DFT results

When Ru₂TiSrSi₂ [P4mm, #99] is calculated with DFT (PBE), the crystallographic density D_x is 5.357 g cm⁻³, the average nearest-neighbour interatomic distance is 2.589 Å, the a-axis lattice constant is 4.115 Å, the c-axis lattice parameter is 7.207 Å and the average nearest-neighbor distance at the 9-coordinate Ti site is 2.765 Å.

We ran DFT (r2SCAN) on In₂BAlN₄ [I-4, #82] (-1% biaxial strain in the (001) plane) and found that its calculated E_g is 1.87 eV.